Computed values

At the DFT (r2SCAN) level, V substituting for Mo in WMoO6 (P4cc) (1 in 4) (remark: doubtful: it includes the strain energy of another functional's geometry) shows a substitutional energy of 1.05 eV.